First-principles data

Crystal & Space group & Case & Theory & Remark & Result \\
\hline
monoclinic HfO2 & P21/c & P on O's site, on the O site with 3 Hf neighbours at a mean 2.08 Å, net spin 1 μB at charge +2 and 0 μB at charge +1, in a metastable form at charge +1 & DD-r2SCAN & it has rearranged away from the named sites; one charge is never the lowest (negative U); such barriers missed their lab check, and real ones can be far lower & classical barrier for electron capture at charge state +2 (configuration-coordinate diagram) 1.64 eV; Marcus-theory energy barrier to electron capture, initial charge +2 1.49 eV \\
alpha-GaN & - & Pb-for-Ga substitution (PbGa), total spin moment of 1 μB in the 0 charge state and 0 μB in the -1 charge state & DFT (r2SCAN) & one charge would lose its carrier to a band; such barriers missed their lab check, and real ones can be far lower & classical barrier for electron capture at charge state 0 (configuration-coordinate diagram) 0.21 eV; Marcus-theory energy barrier to electron capture, initial charge 0 0.21 eV; ΔE_b for hole capture, q = -1 (classical, from potential energy curves along the configuration coordinate) 1.62 eV; Marcus barrier height for hole trapping at the defect with charge -1 1.94 eV \\